Calculated properties

compound; space group; method; E above hull [meV atom⁻¹]; density ρ [g/cm³]; DFT+SOC formation energy [eV per atom]
Rb2MnI2Cl4; I4/mmm; r2SCAN+U+rVV10; 132; 3.73; -1.445